When interstitial chlorine in amorphous gallium zinc oxide (Ga:Zn = 5:1) (site mean) is calculated with HSE06 (relaxed in HSE06) (remark: a learned potential made the glass; not checked against measurements; a lower hop is often missed; one hop doesn't show how mobile it is), the minimum migration barrier for a single Cl hop in the -1 charge state is 1.24 eV.

We ran DD-PBE0 on fluorine interstitial defect in amorphous In-Ga-Zn oxide of metal composition In:Ga:Zn = 1:3:2 (site mean) (remark: a learned potential made the glass; not checked against measurements; a lower hop is often missed; one hop doesn't show how mobile it is) and found that its minimum migration barrier for a single F hop in the -1 charge state is 1.16 eV.

We ran HSE06 on fluorine interstitial defect in amorphous In-Ga-Zn oxide of metal composition In:Ga:Zn = 2:3:1 (mean over 4 sites with 1 In + 1 Ga around the defect's anion) (remark: a learned potential made the glass; not checked against measurements; a lower hop is often missed; one hop doesn't show how mobile it is) and found that its minimum migration barrier for a single F hop in the -1 charge state is 1.06 eV.

When interstitial hydrogen in amorphous indium tin oxide (In:Sn = 9:1) (site mean) is calculated with HISS (remark: a learned potential made the glass; not checked against measurements; in r2SCAN it would probably ionise first at some sites; a larger cell would probably lower r2SCAN's barrier at some sites), the minimum single-hop migration barrier of H among metal sites, q = -1 is 0.78 eV.

We ran HISS on a N2 molecule at an interstitial site in amorphous InGaZnO with an In:Ga:Zn ratio of 1:4:1 (mean of void-adjacent sites) (remark: a learned potential made the glass; not checked against measurements; a lower hop is often missed; one hop doesn't show how mobile it is; the sites that gave a value needn't be typical) and found that its lowest single-hop migration barrier of N2 in charge state 0 is 1.99 eV.

We ran HSE06 (relaxed in HSE06) on interstitial hydrogen in amorphous tin zinc oxide (Sn:Zn = 1:2) (site mean) (remark: a learned potential made the glass; not checked against measurements) and found that its lowest barrier for a single proton hop to another O in the +1 charge state is 0.63 eV.

We ran HSE06 on fluorine interstitial defect in amorphous In-Ga-Zn oxide of metal composition In:Ga:Zn = 2:1:2 (site mean) (remark: a learned potential made the glass; not checked against measurements; a lower hop is often missed; one hop doesn't show how mobile it is) and found that its minimum migration barrier for a single F hop in the -1 charge state is 0.77 eV.

We ran HISS on F on O's site in amorphous In-Zn oxide (In:Zn = 5:1) (mean over sites) (remark: a learned potential made the glass; not checked against measurements; a lower hop is often missed; one hop doesn't show how mobile it is; the sites that gave a value needn't be typical) and found that its minimum migration barrier for a single F hop in the +1 charge state is 1.59 eV.

When interstitial Cl in amorphous InGaZnO4 (cooled at 270 K/ps) (mean over sites) is calculated with r²SCAN (remark: a learned potential made the glass; not checked against measurements; a lower hop is often missed; one hop doesn't show how mobile it is), the minimum migration barrier for a single Cl hop in the -1 charge state is 0.91 eV.

When an H atom trapped in an O vacancy in amorphous In-Ga-Sn-Zn oxide (In:Ga:Sn:Zn = 2:1:1:2) (site mean) is calculated with HSE06 (remark: a learned potential made the glass; not checked against measurements), the minimum single-hop migration barrier of H among metal sites, q = +1 is 1.52 eV.

We ran HSE06 on an O vacancy holding one H in amorphous Ga-Zn oxide (Ga:Zn = 2:1) (mean over 13 sites with 2 Ga + 1 Zn around the site) (remark: a learned potential made the glass; not checked against measurements) and found that its easiest single-hop barrier for conversion of metal-bound hydrogen to hydroxyl, charge state +1 is 1.34 eV.

When oxygen interstitial defect in amorphous In-Ga-Zn oxide of metal composition In:Ga:Zn = 3:2:1 (site mean) is calculated with HSE06 (relaxed in HSE06) (remark: a learned potential made the glass; not checked against measurements; it may sooner change its charge at most sites; a lower hop is often missed), the lowest single-hop barrier (charge 0, the O-O bond passes to another pair of O) is 1.46 eV.